Al(dmap)I2 adsorbed on Al-terminated Ni2Al3(10-11), dmap: 1-dimethylamino-2-propoxide by rev-vdW-DF2 (remark: some starts fell apart, so it may be short-lived) -> shortest bond from adsorbate Al to surface Al 2.56 Å, nearest surface Al distance from adsorbate O 1.92 Å, nearest surface Al distance from adsorbate I 2.77 Å, longest C–C bond in the adsorbed species 1.54 Å, Al–O bond length in the adsorbate 1.88 Å, C–O bond length in the adsorbate 1.43 Å